Relaxed structures from a DFT study of Hf at the (11-22)[1-100] symmetric tilt grain boundary in hcp Ru

They can include metastable forms and reference structures, such as a clean host or a free molecule. Learned potentials proposed many of the starting structures, and made any amorphous part.

A slab (HfRu175), relaxed in r2SCAN with the first 24 atoms held:
176
Lattice="9.3673 5.0477 0 0 10.0955 0 0 0 36.82" pbc="T T F"
Ru 3.11 3.058 16.586
Ru 3.917 5.582 16.586
Ru 8.601 5.582 16.586
Ru 3.11 8.106 16.586
Ru 7.793 8.106 16.586
Ru 3.917 10.629 16.586
Ru 8.601 10.63 16.586
Ru 7.793 13.153 16.586
Ru 0.765 2.327 17.836
Ru 1.579 4.851 17.836
Ru 6.262 4.851 17.836
Ru 0.765 7.375 17.836
Ru 5.448 7.375 17.836
Ru 1.579 9.899 17.836
Ru 6.262 9.899 17.836
Ru 5.448 12.423 17.836
Ru 3.112 3.066 19.086
Ru 3.915 5.59 19.086
Ru 8.599 5.59 19.086
Ru 3.112 8.114 19.086
Ru 7.795 8.114 19.086
Ru 3.915 10.637 19.086
Ru 8.599 10.637 19.086
Ru 7.795 13.161 19.086
Ru 0.702 4.427 6.447
Ru 5.687 4.591 6.381
Ru 1.524 1.908 6.452
Ru 1.536 7.008 6.501
Ru 6.253 7.092 6.487
Ru 0.775 9.52 6.488
Ru 5.499 9.574 6.494
Ru 6.215 12.109 6.485
Hf 3.261 3.864 7.141
Ru 3.845 11.316 7.442
Ru 8.558 6.322 7.489
Ru 3.945 6.406 7.484
Ru 3.13 8.843 7.47
Ru 7.816 8.859 7.492
Ru 8.577 11.388 7.476
Ru 7.836 13.877 7.499
Ru 0.783 3.044 8.641
Ru 5.447 3.062 8.628
Ru 1.561 5.581 8.62
Ru 6.257 5.581 8.637
Ru 0.774 8.106 8.648
Ru 1.579 10.619 8.642
Ru 6.261 10.646 8.648
Ru 5.464 8.136 8.66
Ru 3.117 2.348 9.765
Ru 3.892 4.885 9.762
Ru 8.581 4.879 9.776
Ru 3.127 7.384 9.762
Ru 7.821 7.401 9.764
Ru 3.894 9.921 9.771
Ru 8.584 9.926 9.758
Ru 7.814 12.45 9.767
Ru 0.781 1.607 10.93
Ru 1.571 4.126 10.917
Ru 6.246 4.141 10.925
Ru 0.778 6.653 10.934
Ru 5.466 6.669 10.933
Ru 1.564 9.172 10.931
Ru 6.248 9.176 10.934
Ru 5.463 11.709 10.924
Ru 3.122 10.993 12.042
Ru 3.906 3.43 12.05
Ru 7.805 5.948 12.055
Ru 3.119 5.953 12.057
Ru 3.907 8.473 12.053
Ru 8.591 8.473 12.055
Ru 7.807 10.996 12.053
Ru 8.588 13.52 12.057
Ru 1.563 2.686 13.21
Ru 0.783 5.205 13.205
Ru 5.465 5.208 13.207
Ru 1.562 7.726 13.205
Ru 6.247 7.733 13.213
Ru 0.783 10.257 13.214
Ru 5.466 10.259 13.216
Ru 6.243 12.78 13.207
Ru 3.12 4.487 14.329
Ru 7.803 4.489 14.331
Ru 3.909 7.014 14.335
Ru 8.593 7.013 14.333
Ru 3.119 9.542 14.33
Ru 7.803 9.537 14.331
Ru 3.909 12.062 14.332
Ru 8.594 12.06 14.335
Ru 1.581 1.245 15.512
Ru 0.765 3.768 15.512
Ru 5.448 3.769 15.51
Ru 1.58 6.293 15.512
Ru 6.263 6.292 15.512
Ru 0.766 8.817 15.509
Ru 5.448 8.818 15.51
Ru 6.265 11.342 15.514
Ru 1.581 1.254 20.162
Ru 0.763 3.777 20.163
Ru 5.447 3.777 20.163
Ru 1.581 6.302 20.162
Ru 6.264 6.301 20.162
Ru 0.763 8.825 20.163
Ru 5.446 8.825 20.163
Ru 6.264 11.349 20.162
Ru 3.121 4.497 21.343
Ru 7.805 4.498 21.344
Ru 3.908 7.021 21.343
Ru 8.592 7.021 21.343
Ru 3.121 9.545 21.344
Ru 7.805 9.545 21.344
Ru 3.908 12.069 21.343
Ru 8.592 12.069 21.343
Ru 1.563 2.693 22.461
Ru 0.782 5.217 22.461
Ru 5.466 5.217 22.462
Ru 1.563 7.74 22.46
Ru 6.247 7.74 22.46
Ru 0.782 10.265 22.462
Ru 5.466 10.265 22.461
Ru 6.247 12.788 22.461
Ru 3.906 3.427 23.618
Ru 3.122 5.951 23.619
Ru 7.806 5.951 23.619
Ru 3.906 8.475 23.618
Ru 8.59 8.475 23.618
Ru 3.122 10.999 23.62
Ru 7.806 10.999 23.62
Ru 8.59 13.523 23.618
Ru 0.784 1.631 24.754
Ru 1.56 4.155 24.753
Ru 6.243 4.155 24.753
Ru 0.784 6.679 24.754
Ru 5.467 6.679 24.754
Ru 1.56 9.202 24.753
Ru 6.243 9.202 24.753
Ru 5.467 11.727 24.754
Ru 3.12 2.345 25.89
Ru 3.908 4.868 25.889
Ru 8.592 4.868 25.889
Ru 3.12 7.392 25.89
Ru 7.804 7.392 25.89
Ru 3.908 9.916 25.89
Ru 8.592 9.916 25.89
Ru 7.804 12.44 25.89
Ru 0.791 3.091 27.05
Ru 5.474 3.091 27.05
Ru 1.554 5.615 27.052
Ru 6.238 5.615 27.052
Ru 0.791 8.139 27.05
Ru 5.474 8.139 27.05
Ru 1.554 10.663 27.052
Ru 6.238 10.663 27.052
Ru 3.105 3.794 28.171
Ru 3.923 6.319 28.172
Ru 8.607 6.319 28.172
Ru 3.105 8.842 28.171
Ru 7.789 8.842 28.171
Ru 3.923 11.366 28.172
Ru 8.607 11.366 28.172
Ru 7.789 13.889 28.171
Ru 1.546 2.013 29.343
Ru 0.8 4.538 29.342
Ru 5.484 4.538 29.342
Ru 1.546 7.061 29.343
Ru 6.229 7.061 29.343
Ru 0.8 9.586 29.342
Ru 5.484 9.585 29.342
Ru 6.229 12.109 29.343
Ru 3.881 2.729 30.319
Ru 3.148 5.249 30.32
Ru 7.832 5.249 30.32
Ru 3.881 7.777 30.319
Ru 8.564 7.777 30.319
Ru 3.148 10.297 30.32
Ru 7.832 10.297 30.32
Ru 8.564 12.825 30.319

A slab (HfRu176, net moment 0.1 μB), relaxed in r2SCAN with the first 24 atoms held:
177
Lattice="9.3673 5.0477 0 0 10.0955 0 0 0 36.82" pbc="T T F"
Ru 3.11 3.058 16.586
Ru 3.917 5.582 16.586
Ru 8.601 5.582 16.586
Ru 3.11 8.106 16.586
Ru 7.793 8.106 16.586
Ru 3.917 10.629 16.586
Ru 8.601 10.63 16.586
Ru 7.793 13.153 16.586
Ru 0.765 2.327 17.836
Ru 1.579 4.851 17.836
Ru 6.262 4.851 17.836
Ru 0.765 7.375 17.836
Ru 5.448 7.375 17.836
Ru 1.579 9.899 17.836
Ru 6.262 9.899 17.836
Ru 5.448 12.423 17.836
Ru 3.112 3.066 19.086
Ru 3.915 5.59 19.086
Ru 8.599 5.59 19.086
Ru 3.112 8.114 19.086
Ru 7.795 8.114 19.086
Ru 3.915 10.637 19.086
Ru 8.599 10.637 19.086
Ru 7.795 13.161 19.086
Hf 3.939 2.701 5.31
Ru 1.512 1.981 6.443
Ru 0.792 4.5 6.47
Ru 5.478 4.537 6.451
Ru 1.544 7.04 6.495
Ru 6.225 7.039 6.49
Ru 5.484 9.528 6.474
Ru 0.793 9.571 6.493
Ru 6.237 12.069 6.467
Ru 3.115 3.813 7.49
Ru 3.891 6.333 7.468
Ru 8.536 6.333 7.473
Ru 3.143 8.848 7.475
Ru 7.828 8.867 7.471
Ru 3.892 11.351 7.456
Ru 8.598 11.375 7.473
Ru 7.832 13.896 7.457
Ru 0.764 3.063 8.633
Ru 5.45 3.05 8.61
Ru 1.557 5.598 8.639
Ru 0.766 8.11 8.648
Ru 5.449 8.099 8.647
Ru 1.583 10.623 8.64
Ru 6.254 10.613 8.636
Ru 6.28 5.607 8.683
Ru 3.132 2.364 9.768
Ru 3.915 4.899 9.782
Ru 8.581 4.879 9.759
Ru 3.121 7.402 9.757
Ru 7.816 7.404 9.768
Ru 3.898 9.917 9.784
Ru 8.582 9.926 9.761
Ru 7.807 12.451 9.755
Ru 0.784 1.609 10.924
Ru 1.564 4.13 10.924
Ru 6.242 4.125 10.919
Ru 0.778 6.658 10.932
Ru 5.465 6.655 10.934
Ru 1.563 9.183 10.933
Ru 6.25 9.179 10.931
Ru 5.459 11.701 10.924
Ru 3.906 8.473 12.048
Ru 3.906 3.429 12.055
Ru 7.807 5.95 12.052
Ru 3.121 5.952 12.057
Ru 8.592 8.474 12.054
Ru 3.119 11 12.059
Ru 7.806 10.998 12.052
Ru 8.586 13.521 12.05
Ru 1.56 2.686 13.209
Ru 0.782 5.209 13.207
Ru 5.468 5.206 13.209
Ru 1.561 7.732 13.212
Ru 6.246 7.732 13.212
Ru 0.781 10.257 13.21
Ru 5.466 10.26 13.21
Ru 6.246 12.78 13.208
Ru 3.119 4.488 14.33
Ru 7.803 4.488 14.331
Ru 3.911 7.013 14.334
Ru 8.592 7.013 14.333
Ru 3.121 9.539 14.331
Ru 7.803 9.54 14.332
Ru 3.909 12.061 14.333
Ru 8.594 12.06 14.332
Ru 1.579 1.244 15.514
Ru 0.764 3.768 15.512
Ru 5.448 3.767 15.51
Ru 1.579 6.294 15.512
Ru 6.263 6.294 15.514
Ru 0.764 8.816 15.511
Ru 5.448 8.817 15.511
Ru 6.263 11.341 15.513
Ru 1.581 1.254 20.163
Ru 0.763 3.777 20.163
Ru 5.446 3.777 20.164
Ru 1.581 6.302 20.163
Ru 6.264 6.302 20.162
Ru 0.762 8.825 20.164
Ru 5.446 8.825 20.164
Ru 6.264 11.349 20.162
Ru 3.121 4.498 21.344
Ru 7.805 4.498 21.344
Ru 3.908 7.021 21.343
Ru 8.592 7.021 21.343
Ru 3.121 9.545 21.344
Ru 7.805 9.545 21.344
Ru 3.908 12.069 21.343
Ru 8.592 12.069 21.343
Ru 1.563 2.693 22.461
Ru 0.782 5.217 22.462
Ru 5.466 5.217 22.462
Ru 1.563 7.74 22.461
Ru 6.247 7.74 22.461
Ru 0.782 10.265 22.462
Ru 5.466 10.265 22.462
Ru 6.247 12.788 22.461
Ru 3.906 3.427 23.619
Ru 3.122 5.951 23.62
Ru 7.806 5.951 23.62
Ru 3.906 8.475 23.619
Ru 8.59 8.475 23.619
Ru 3.122 10.999 23.62
Ru 7.806 10.999 23.62
Ru 8.59 13.523 23.619
Ru 0.784 1.631 24.754
Ru 1.56 4.154 24.753
Ru 6.243 4.154 24.753
Ru 0.784 6.679 24.754
Ru 5.467 6.679 24.754
Ru 1.56 9.202 24.753
Ru 6.243 9.202 24.753
Ru 5.467 11.726 24.755
Ru 3.12 2.345 25.89
Ru 3.908 4.868 25.89
Ru 8.592 4.868 25.89
Ru 3.12 7.392 25.89
Ru 7.804 7.392 25.89
Ru 3.908 9.916 25.89
Ru 8.592 9.916 25.89
Ru 7.804 12.44 25.89
Ru 0.791 3.091 27.051
Ru 5.474 3.091 27.051
Ru 1.554 5.615 27.052
Ru 6.238 5.615 27.052
Ru 0.791 8.139 27.051
Ru 5.474 8.139 27.051
Ru 1.554 10.663 27.052
Ru 6.238 10.663 27.052
Ru 3.105 3.794 28.171
Ru 3.923 6.319 28.172
Ru 8.607 6.319 28.172
Ru 3.105 8.842 28.172
Ru 7.789 8.842 28.172
Ru 3.923 11.366 28.172
Ru 8.607 11.366 28.172
Ru 7.789 13.889 28.171
Ru 1.546 2.013 29.344
Ru 0.8 4.538 29.342
Ru 5.484 4.538 29.342
Ru 1.546 7.061 29.343
Ru 6.229 7.061 29.344
Ru 0.8 9.585 29.342
Ru 5.484 9.585 29.342
Ru 6.229 12.109 29.343
Ru 3.881 2.729 30.319
Ru 3.148 5.249 30.32
Ru 7.831 5.249 30.32
Ru 3.881 7.777 30.319
Ru 8.565 7.777 30.319
Ru 3.148 10.296 30.32
Ru 7.831 10.296 30.32
Ru 8.564 12.824 30.319
